{"compound": "initially bare monoclinic HfO2(-111), after adsorbing 5.3 HBr per nm²", "system": "1.31 nm² cell", "method": "r2SCAN+rVV10", "remark": "a rebuilt layer, which a real surface needn't reach", "Ev of the slab's upper half relative to E_vac [eV]": -7.18, "conduction band edge of the slab's upper half on the absolute (vacuum) scale [eV]": -3.42}